Simulation summary

- Sr2PdPtZn in Imm2: r2SCAN elastic constant (C11) 115 GPa, elastic constant (C12) 39.1 GPa, elastic constant (C13) 56.8 GPa, elastic constant (C22) 94.5 GPa, elastic constant (C23) 34.6 GPa, elastic constant (C33) 105 GPa
- C12H12Cl4CuN2 in P-1: r2SCAN+rVV10 elastic constant (C44) 16.2 GPa, elastic constant (C55) 6.5 GPa, elastic constant (C66) 3.6 GPa, elastic constant (C14) -4.6 GPa, elastic constant (C15) 0.7 GPa, elastic constant (C16) 0.6 GPa
- ytterbium oxide selenide (Yb2O2Se) in P-3m1: r2SCAN elastic constant (C11) 187 GPa, elastic constant (C12) 92.9 GPa, elastic constant (C13) 64.9 GPa, elastic constant (C33) 158 GPa, elastic constant (C44) 68.1 GPa, elastic constant (C14) -4.0 GPa
- ZrTa4Mn5 in P4/mmm: r2SCAN elastic constant (C11) 460 GPa, elastic constant (C12) 119 GPa, elastic constant (C13) 117 GPa, elastic constant (C33) 448 GPa, elastic constant (C44) 83.7 GPa, elastic constant (C66) 86.5 GPa
- BiCrSnO6 in P42nm: r2SCAN+U elastic constant (C11) 235 GPa, elastic constant (C12) 165 GPa, elastic constant (C13) 137 GPa, elastic constant (C33) 411 GPa, elastic constant (C44) 95.1 GPa, elastic constant (C66) 194 GPa
- HgCrO4 in Cmcm: r2SCAN elastic constant (C11) 117 GPa, elastic constant (C12) 45.4 GPa, elastic constant (C13) 50.5 GPa, elastic constant (C22) 49.6 GPa, elastic constant (C23) 32.5 GPa, elastic constant (C33) 68.1 GPa
- C14H14N2S3 in P-1: r2SCAN+rVV10 elastic constant (C11) 18.3 GPa, elastic constant (C12) 12.6 GPa, elastic constant (C13) 6.6 GPa, elastic constant (C22) 24.7 GPa, elastic constant (C23) 7.2 GPa, elastic constant (C33) 18.9 GPa
- ScRhP in Pnma: r2SCAN elastic constant (C11) 269 GPa, elastic constant (C12) 119 GPa, elastic constant (C13) 105 GPa, elastic constant (C22) 283 GPa, elastic constant (C23) 138 GPa, elastic constant (C33) 307 GPa
- LaYPd2Ga2 in P-3m1: r2SCAN elastic constant (C11) 145 GPa, elastic constant (C12) 97.9 GPa, elastic constant (C13) 67.4 GPa, elastic constant (C33) 74.4 GPa, elastic constant (C44) 14.4 GPa, elastic constant (C14) 4.1 GPa
- Ba2Pd6ZnIn in R-3: r2SCAN elastic constant (C15) 3.5 GPa
- ZrRu3Ga2 in P-3m1: r2SCAN elastic constant (C11) 345 GPa, elastic constant (C12) 146 GPa, elastic constant (C13) 140 GPa, elastic constant (C33) 373 GPa, elastic constant (C44) 81.4 GPa, elastic constant (C14) 5.4 GPa
- svyatoslavite (CAS2): r2SCAN elastic constant (C46) 3.8 GPa
- silver chromium thiophosphate (AgCrP2S6) in P2/c: r2SCAN+rVV10 elastic constant (C46) -3.8 GPa
- TeSe4 in Cc: r2SCAN+rVV10 (remark: elastically unstable) elastic constant (C11) 17.3 GPa, elastic constant (C12) 8.5 GPa, elastic constant (C13) 18.1 GPa, elastic constant (C22) 12.1 GPa, elastic constant (C23) 13.1 GPa, elastic constant (C33) 33.8 GPa
- CuSe6F2 in P-1: r2SCAN+rVV10 elastic constant (C44) 16.5 GPa, elastic constant (C55) 9.5 GPa, elastic constant (C66) 7.7 GPa, elastic constant (C14) -1.0 GPa, elastic constant (C15) 2.5 GPa, elastic constant (C16) -1.0 GPa
- AgGeO(AsO4) in C2/c: r2SCAN elastic constant (C11) 164 GPa, elastic constant (C12) 86.8 GPa, elastic constant (C13) 82.0 GPa, elastic constant (C22) 265 GPa, elastic constant (C23) 105 GPa, elastic constant (C33) 264 GPa